## IrSn$_{2}$ in Fm-3m, cubic, +1.6% biaxial strain in (001), no Poisson relaxation
DFT (r2SCAN) results
nearest-neighbor distance averaged over all atoms: 2.790 Å
smallest first-neighbour distance of iridium: 2.790 Å
longest center-to-vertex distance in the Ir coordination polyhedron: 2.790 Å

## TiCr$_{2}$NbO$_{8}$ in C222, orthorhombic
DFT (r2SCAN) results
cell volume per atom: 11.4 Å3/atom

## HfZrSTeSe2 in Pm, -0.75% biaxial strain in the (100) plane
r2SCAN+D3(BJ) results
total energy per atom referenced to zero strain: 1.351 meV/atom
avg. in-plane stress (+ = tension): -1.008 GPa

## TiRuNi2Ge2 in P4mm
hybrid DFT (HSE06) results
electronic density of states near the Fermi level (within about 0.2 eV): 0.495 states/eV per atom
C$_{11}$: 203.1 GPa
C$_{12}$: 213.0 GPa
C$_{13}$: 153.3 GPa
C$_{33}$: 275.4 GPa
C$_{44}$: -124.7 GPa

## Bi3Sb2Se in Immm
DFT (r2SCAN) results
electronic density of states near the Fermi level (within about 0.2 eV): 0.574 states/eV per atom
G$_{H}$: 15.11 GPa
isotropic Young's modulus in the Voigt–Reuss–Hill (VRH) scheme: 41.65 GPa
Poisson's ratio (Voigt–Reuss–Hill average): 0.379
longitudinal sound velocity v$_{l}$ (polycrystalline): 3.015 km s⁻¹
transverse elastic wave velocity in the polycrystal: 1.333 km s⁻¹

## In5GaAs3Sb3 in Pmm2, +1.5% biaxial strain in the (100) plane
DFT (PBEsol) results
remark: doubtful
extinction coefficient κ (λ = 589 nm): 1.705

## AlS$_{2}$ in P-1, triclinic
PET-OMat-S+D3(BJ) (machine-learned potential) results
remark: doubtful: it relaxed to a cell whose proportions differ from the given one's by over 8%
cell volume per atom: 21.3 Å3/atom

## MnCo2Ga3 in P4/mmm
hybrid DFT (HSE06) results
remark: doubtful
formation energy: -0.14 eV atom⁻¹

## MgCdHg2Se4 in Pmm2
PET-OMAD-S (machine-learned potential) results
cell volume per atom: 27.9 Å3/atom

## Cs6TeSO8F2 in F-43m, -3% biaxial strain in the (111) plane
DFT (r2SCAN) results
electron effective mass m*: 0.88 m_0

## HfNbRuNi in P4mm, tetragonal
SevenNet-l3i5 (machine-learned potential) results
remark: without LO-TO splitting
highest Γ-point phonon frequency: 186 1/cm

## SrCaTe$_{4}$ in P4/nbm, tetragonal
vdW-DF3-opt1 results
remark: doubtful: the gap is so narrow that the bands may be crossed or inverted
computed band gap: 0.02 eV

## MgAgInSe2S in P1
MACE-MPA-0 (machine-learned potential) results
cell volume per atom: 27.1 Å3/atom

## In4AlN3As2 in Cm, +1% uniaxial strain along [010]
DFT (PBEsol) results
electronic density of states near the Fermi level (within about 0.2 eV): 0.080 states/eV per atom
total energy per atom referenced to zero strain: 0.471 meV/atom
longitudinal stress in uniaxial tension (+) or compression (−): 0.894 GPa

## BaBi in P-6m2, hexagonal
AK13 results
computed direct band gap: 0.912 eV

## WMoGeSi$_{3}$ in P4mm, tetragonal, +2.25% (001) biaxial strain
DFT (r2SCAN) results
a: 3.309 Å
c: 7.855 Å
ρ$_{calc}$: 8.433 g/cm^3
nearest-neighbor distance averaged over all atoms: 2.575 Å
smallest first-neighbour distance of germanium: 2.594 Å
longest center-to-vertex distance in the Ge coordination polyhedron: 2.732 Å